{"compound": "the reaction IrCp(CO)2* → Ir(CO)2* + (Cp)* on Ir(211) precovered with 5.5 H per nm²", "system": "1.82 nm² cell", "method": "rev-vdW-DF2", "remark": "this method missed its lab check on clean surfaces' barriers; the saddle is mainly another motion than the bond's breaking", "transition-state energy relative to the gas-phase reactant [eV]": -3.46}
{"compound": "reaction Mo(PhEt)2* → Mo(cyclo[C(CHCH3)CHCHCHCHCH])(PhEt)* + H* on Mo(321) precovered with 0.6 PhEt per nm²", "system": "1.67 nm² cell, PhEt: ethylbenzene", "method": "r2SCAN+rVV10//rev-vdW-DF2", "remark": "the same calculation in rev-vdW-DF2 missed its lab check on clean surfaces' barriers; any barrier to entering the layer is left out", "transition-state energy relative to the gas-phase reactant [eV]": -5.60}
{"compound": "conversion of surface-bound HCOOH to surface-bound COOH and one H adatom on Ru(0001) with acac preadsorbed at an areal density of 2.5 nm⁻²", "system": "1.59 nm² cell, acac: acetylacetonate", "method": "RPBE//rev-vdW-DF2", "remark": "any barrier to entering the layer is left out; the saddle is mainly another motion than the bond's breaking; the top lies below the separated reactants or products", "transition-state energy relative to the gas-phase reactant [eV]": 0.42}
{"compound": "the reaction Si3H8* → SiH3SiH2* + SiH3* on Si-terminated C54-TiSi2(111) precovered with 4.4 CH3CH(CH3)O per nm²", "system": "1.36 nm² cell", "method": "r2SCAN+rVV10//rev-vdW-DF2", "remark": "the same calculation in rev-vdW-DF2 missed its lab check on clean surfaces' barriers; the layer has a lower arrangement that the search missed; the saddle has no imaginary mode on a rigid slab; the surface itself rearranges; counts from the reactant's rearranged layer; the top may be too high, as its layer is in a higher form than the reactant's; the search may have missed a lower arrangement of the layer", "transition-state energy relative to the gas-phase reactant [eV]": 1.92}
{"compound": "reaction Ru(acac)3* → Ru(acac)2* + acac* on Al-terminated RuAl(100) precovered with 11.2 H per nm²", "system": "1.61 nm² cell, acac: acetylacetonate", "method": "RPBE//rev-vdW-DF2", "remark": "any barrier to entering the layer is left out", "transition-state energy relative to the gas-phase reactant [eV]": -1.90}
{"compound": "the reaction Co(Me-amd)2* → Co(CH3NC(CH3)NCH2)(Me-amd)* + H* on Co/Si-terminated CoSi(100) precovered with 2.6 Me-amd per nm²", "system": "1.56 nm² cell, Me-amd: N,N'-dimethylacetamidinate", "method": "RPBE//rev-vdW-DF2", "remark": "the surface itself rearranges; the layer rearranges into a higher form than its reference, and a lower one may exist; any barrier to entering the layer is left out", "transition-state energy relative to the gas-phase reactant [eV]": 4.11}
{"compound": "surface reaction O2(ads) → 2 O(ads) on Rh(211) with 1.7 preadsorbed EtCp ligands per nm²", "system": "1.78 nm² cell", "method": "rev-vdW-DF2", "remark": "this method missed its lab check on clean surfaces' barriers; any barrier to entering the layer is left out", "transition-state energy relative to the gas-phase reactant [eV]": -2.18}
{"compound": "surface step Ni(PF3)4(ads) → Ni(PF3)3(ads) + PF3(ads) on Al/Ni-terminated NiAl(110) with a preadsorbed CH3 coverage of 2.4 nm⁻²", "system": "1.64 nm² cell", "method": "RPBE//rev-vdW-DF2", "transition-state energy relative to the gas-phase reactant [eV]": 1.81, "ΔΔE_TS (covered − clean, each vs. gas phase) [eV]": 0.15}